DFT results

a bilayer of SnSSe (Se-Sn-S from the bottom) on SnS2 in AbC AbC stacking (sites lettered from the bottom, anions in capitals, strained to a common lattice) was studied in r²SCAN+rVV10 (remark: not checked against measurements), where its valence band maximum relative to the vacuum above (at Γ) equals -6.544 eV, its share of the valence band maximum on layer 1 from the bottom equals 0.00 %, its share of the valence band maximum on layer 2 from the bottom equals 100 %, its conduction band minimum relative to the vacuum above (at M) equals -5.461 eV, its share of the conduction band minimum on layer 1 from the bottom equals 88 % and its share of the conduction band minimum on layer 2 from the bottom equals 12 %.
a parallel bilayer of GaSe-type AlSe on GaSe in AbbA CaaC stacking (stacking sequence read from the bottom up, capital letters denote anions, lattice-matched by strain) was studied in DFT-LDA (remark: not checked against measurements), where its valence band maximum relative to the vacuum above equals -5.646 eV and its conduction band minimum relative to the vacuum above equals -4.193 eV.
parallel-stacked CdI2-type ZnBr2-on-HfSe2 bilayer, AbC BcA (stacking sequence read from the bottom up, capital letters denote anions, lattice-matched by strain) was studied in rev-vdW-DF2 (remark: not checked against measurements), where its valence band maximum relative to the vacuum above equals -5.621 eV and its conduction band minimum relative to the vacuum above equals -5.119 eV.
Within rev-vdW-DF2, an antiparallel bilayer of H-WTe2 on SnS2 in AbC BaB stacking (stacking sequence read from the bottom up, capital letters denote anions, lattice-matched by strain) (remark: not checked against measurements; rough, as the gap is nearly or fully closed) is found to have a valence band maximum relative to the vacuum above of -4.981 eV and a conduction band minimum relative to the vacuum above of -5.003 eV.
Within r²SCAN+rVV10, a single layer of NbOI2-type NbOI2 (ε_halogen-bridged = +2%, other axis fixed, relaxed from a polar start) (remark: not checked against measurements) is found to have a valence band maximum relative to the vacuum above (at X) of -5.509 eV and a conduction band minimum relative to the vacuum above (at Γ) of -4.453 eV.
Within r²SCAN+rVV10, an antiparallel bilayer of CdI2-type ZnBr2 on PtSe2 with AbC AcB stacking (stacking sequence read from the bottom up, capital letters denote anions, lattice-matched by strain) (remark: not checked against measurements) is found to have a valence band maximum relative to the vacuum above (at 0.10 of the way from Γ to K) of -5.784 eV, a share of the valence band maximum on layer 1 from the bottom of 100 %, a share of the valence band maximum on layer 2 from the bottom of 0.00 %, a conduction band minimum relative to the vacuum above (at 0.44 of the way from Γ to M) of -4.178 eV, a share of the conduction band minimum on layer 1 from the bottom of 98 % and a share of the conduction band minimum on layer 2 from the bottom of 2 %.
a bilayer of SnSSe (Se-Sn-S from the bottom) on ZrSe2 in AbC AcB stacking (sites lettered from the bottom, anions in capitals, strained to a common lattice) was studied in r²SCAN+rVV10 (remark: not checked against measurements), where its valence band maximum relative to the vacuum above (at Γ) equals -6.171 eV, its share of the valence band maximum on layer 1 from the bottom equals 99 %, its share of the valence band maximum on layer 2 from the bottom equals 1 %, its conduction band minimum relative to the vacuum above (at M) equals -5.433 eV, its share of the conduction band minimum on layer 1 from the bottom equals 55 % and its share of the conduction band minimum on layer 2 from the bottom equals 45 %.
Within DFT-LDA, a bilayer of α-In2Se3-type Al2Se3 (fourfold side up) on α-In2Se3-type Al2Se3 (fourfold side down) in AbBcA CaBbC stacking (stacking order: bottom → top, anions: uppercase) (remark: not checked against measurements) is found to have a valence band maximum relative to the vacuum above of -4.773 eV and a conduction band minimum relative to the vacuum above of -3.383 eV.
a bilayer of HfSSe (Se-Hf-S from the bottom) on HfS2 in AbC BaC stacking (sites lettered from the bottom, anions in capitals, strained to a common lattice) was studied in r²SCAN+rVV10 (remark: not checked against measurements), where its valence band maximum relative to the vacuum above (at Γ) equals -6.051 eV, its share of the valence band maximum on layer 1 from the bottom equals 0.00 %, its share of the valence band maximum on layer 2 from the bottom equals 100 %, its conduction band minimum relative to the vacuum above (at M) equals -5.097 eV, its share of the conduction band minimum on layer 1 from the bottom equals 96 % and its share of the conduction band minimum on layer 2 from the bottom equals 4 %.
a pair of In2S3 monolayers isostructural with α-In2Se3 and stacked fourfold side to fourfold side as AcBbA (lower) and BcCaB (upper) (ε_xx = ε_yy = -2%, atomic planes listed from the bottom, A/B/C for anions and a/b/c for cations) was studied in optB86b-vdW (remark: not checked against measurements; a layer's own planes slip at some shifts, so it may keep its form only by symmetry), where its valence band maximum relative to the vacuum above equals -7.047 eV and its conduction band minimum relative to the vacuum above equals -6.086 eV.
a bilayer of GaSe-type GaInS2 (S-Ga-In-S from the bottom) on PtSe2 in AbC AccA stacking (stacking sequence read from the bottom up, capital letters denote anions, lattice-matched by strain) was studied in rev-vdW-DF2 with spin-orbit coupling (remark: not checked against measurements), where its valence band maximum relative to the vacuum above (at 0.25 of the way from Γ to K) equals -5.871 eV, its share of the valence band maximum on layer 1 from the bottom equals 82 %, its share of the valence band maximum on layer 2 from the bottom equals 18 %, its conduction band minimum relative to the vacuum above (at 0.48 of the way from Γ to M) equals -4.755 eV, its share of the conduction band minimum on layer 1 from the bottom equals 92 % and its share of the conduction band minimum on layer 2 from the bottom equals 8 %.
NbOI2-structured monolayer TiOCl2 (relaxed from a polar initial structure) was studied in GGA-PBEsol (remark: not checked against measurements), where its valence band maximum relative to the vacuum above equals -7.594 eV and its conduction band minimum relative to the vacuum above equals -5.615 eV.
Within HSE06 on r²SCAN+rVV10 geometries, parallel bilayer of ZnCl2 in the CdI2 structure on PtS2, stacking AbC–AbC (stacking sequence read from the bottom up, capital letters denote anions, lattice-matched by strain) (remark: not checked against measurements) is found to have a valence band maximum relative to the vacuum above (at 0.50 of the way from Γ to K) of -6.874 eV, a share of the valence band maximum on layer 1 from the bottom of 98 %, a share of the valence band maximum on layer 2 from the bottom of 2 %, a conduction band minimum relative to the vacuum above (at 0.46 of the way from Γ to M) of -4.202 eV, a share of the conduction band minimum on layer 1 from the bottom of 99 % and a share of the conduction band minimum on layer 2 from the bottom of 1 %.
Within rev-vdW-DF2 with spin-orbit coupling, a bilayer of GaSe-type In2SeTe (Se-In-In-Te from the bottom) on GaSe-type In2SeTe (Te-In-In-Se from the bottom) in AbbA CbbC stacking (sites lettered from the bottom, anions in capitals) (remark: not checked against measurements) is found to have a valence band maximum relative to the vacuum above (at Γ) of -5.186 eV, a share of the valence band maximum on layer 1 from the bottom of 50 %, a share of the valence band maximum on layer 2 from the bottom of 50 %, a conduction band minimum relative to the vacuum above (at Γ) of -4.598 eV, a share of the conduction band minimum on layer 1 from the bottom of 50 % and a share of the conduction band minimum on layer 2 from the bottom of 50 %.
Within r²SCAN+rVV10, a parallel bilayer of Bi2Te3 in AbCaB CaBcA stacking (stacking order: bottom → top, anions: uppercase) (remark: not checked against measurements) is found to have a valence band maximum relative to the vacuum above (at 0.04 of the way from Γ to K) of -5.272 eV, a share of the valence band maximum on layer 1 from the bottom of 50 %, a share of the valence band maximum on layer 2 from the bottom of 50 %, a conduction band minimum relative to the vacuum above (at Γ) of -4.372 eV, a share of the conduction band minimum on layer 1 from the bottom of 50 % and a share of the conduction band minimum on layer 2 from the bottom of 50 %.
Within r²SCAN+rVV10, a bilayer of ZrSSe (Se-Zr-S from the bottom) on GaSe in AbbA CaB stacking (sites lettered from the bottom, anions in capitals, strained to a common lattice) (remark: not checked against measurements) is found to have a valence band maximum relative to the vacuum above (at 0.18 of the way from Γ to K) of -5.877 eV, a share of the valence band maximum on layer 1 from the bottom of 88 %, a share of the valence band maximum on layer 2 from the bottom of 12 %, a conduction band minimum relative to the vacuum above (at M) of -5.130 eV, a share of the conduction band minimum on layer 1 from the bottom of 0.00 % and a share of the conduction band minimum on layer 2 from the bottom of 100 %.
Within r²SCAN+rVV10, a bilayer of MoSiGeN4 (N-Si-N-Mo-N-Ge-N from the bottom) on MoSi2N4 in AbBcBbA BaAcAaB stacking (stacking sequence read from the bottom up, capital letters denote anions, lattice-matched by strain) (remark: not checked against measurements) is found to have a valence band maximum relative to the vacuum above (at Γ) of -5.903 eV, a share of the valence band maximum on layer 1 from the bottom of 38 %, a share of the valence band maximum on layer 2 from the bottom of 62 %, a conduction band minimum relative to the vacuum above (at K) of -4.259 eV, a share of the conduction band minimum on layer 1 from the bottom of 0.00 % and a share of the conduction band minimum on layer 2 from the bottom of 100 %.
Within rev-vdW-DF2 with spin-orbit coupling, a bilayer of GaSe-type Ga2SSe (S-Ga-Ga-Se from the bottom) on PtSe2 in AbC AccA stacking (sites lettered from the bottom, anions in capitals, strained to a common lattice) (remark: not checked against measurements) is found to have a valence band maximum relative to the vacuum above (at 0.21 of the way from Γ to K) of -5.227 eV, a share of the valence band maximum on layer 1 from the bottom of 84 %, a share of the valence band maximum on layer 2 from the bottom of 16 %, a conduction band minimum relative to the vacuum above (at 0.48 of the way from Γ to M) of -4.115 eV, a share of the conduction band minimum on layer 1 from the bottom of 94 % and a share of the conduction band minimum on layer 2 from the bottom of 6 %.
In2S2Se quintuple layer of α-In2Se3 type (Se-In-S-In-S from the top) (polar form: fourfold metal down, structure: reversed, fourfold metal up, lattice of the polar form) was studied in GGA-PBEsol (remark: not checked against measurements), where its valence band maximum relative to the vacuum above equals -5.447 eV and its conduction band minimum relative to the vacuum above equals -4.019 eV.
monolayer CdCl2 on monolayer ZrSe2 (parallel, AbC AbC stacking) (stacking sequence read from the bottom up, capital letters denote anions, lattice-matched by strain) was studied in DFT-LDA (remark: not checked against measurements), where its valence band maximum relative to the vacuum above equals -5.609 eV and its conduction band minimum relative to the vacuum above equals -5.321 eV.
monolayer MgBr2 on monolayer HfSe2 (parallel, AbC AbC stacking) (stacking sequence read from the bottom up, capital letters denote anions, lattice-matched by strain) was studied in r²SCAN+rVV10 (remark: not checked against measurements), where its valence band maximum relative to the vacuum above (at Γ) equals -5.867 eV, its share of the valence band maximum on layer 1 from the bottom equals 100 %, its share of the valence band maximum on layer 2 from the bottom equals 0.00 %, its conduction band minimum relative to the vacuum above (at M) equals -4.842 eV, its share of the conduction band minimum on layer 1 from the bottom equals 100 % and its share of the conduction band minimum on layer 2 from the bottom equals 0.00 %.
Within HSE06 on r²SCAN+rVV10 geometries, single-layer GaSe-structured InTe atop a polar single layer of α-In2Se3-structured Ga2Se3 (√3×√3 on 2×2 cells, rotated by 30°, the polar layer strained to fit, the polar layer's dipole away from GaSe-type InTe, which lies on its sixfold side) (remark: not checked against measurements) is found to have a valence band maximum relative to the vacuum above (at 0.38 of the way from Γ to M in the supercell's folded zone) of -5.827 eV, a share of the valence band maximum on layer 1 from the bottom of 7 %, a share of the valence band maximum on layer 2 from the bottom of 93 %, a conduction band minimum relative to the vacuum above (at Γ in the supercell's folded zone) of -4.624 eV, a share of the conduction band minimum on layer 1 from the bottom of 99 % and a share of the conduction band minimum on layer 2 from the bottom of 1 %.
Within DFT-LDA, a bilayer of MoSiGeN4 (N-Si-N-Mo-N-Ge-N from the bottom) in AbBcBbA BcCaCcB stacking (sites lettered from the bottom, anions in capitals) (remark: not checked against measurements) is found to have a valence band maximum relative to the vacuum above of -5.897 eV and a conduction band minimum relative to the vacuum above of -4.975 eV.
Within rev-vdW-DF2, monolayer GaS on a polar monolayer of CuGaP2Se6 (√3×√3 on 1×1 cells, rotated by 30°, the polar layer strained to fit, the polar layer's dipole towards GaS, which lies on its side with the Cu) (remark: not checked against measurements) is found to have a valence band maximum relative to the vacuum above of -5.447 eV and a conduction band minimum relative to the vacuum above of -4.565 eV.